Calculated properties

compound  symmetry  method  result
PaBe13  #226  DFT (r2SCAN)  unscreened free-carrier plasma energy ħω_p 3.07 eV; lowest plasmon energy ħω_pl 17.84 eV; total solar absorptance of an opaque surface 44 %; T_lum (film thickness 10 nm) 20 %; absorptive part ε_2 of the interband dielectric function averaged from 800 to 2500 nm 36
Ti2IrPtCu2In2  #115  DFT (r2SCAN)  unscreened free-carrier plasma energy ħω_p 2.94 eV; minimum unscreened ħω_p over polarizations 2.87 eV; lowest plasmon energy ħω_pl 13.68 eV; total solar absorptance of an opaque surface 49 %; T_lum (film thickness 10 nm) 26 %; spectral width of the hyperbolic regime 0.00 eV